Computed values

At the DFT-r2SCAN level, V₈Mo (#139) shows an atomic volume of 13.5 Å3/atom.